Computed values

1. Ca3Ni8Au (R3m): r²SCAN energy of formation -0.1 eV per atom
2. AcScPuO6 (P-31c): r²SCAN energy of formation -3.3 eV per atom
3. Ta2Mo3 (P4/mmm): r²SCAN energy of formation -0.2 eV per atom
4. LaIr (P63/mmc): r²SCAN energy of formation -0.8 eV per atom
5. Ni7Pt4 (P-1): r²SCAN energy of formation -0.1 eV per atom
6. Cs3Tl2I2Br5 (I4/mmm): r2SCAN+rVV10 energy of formation -1.3 eV per atom
7. NbV6Mo2 (C2/m): r²SCAN energy of formation 0.0 eV per atom
8. KLiUS3 (Cmcm): r²SCAN energy of formation -1.7 eV per atom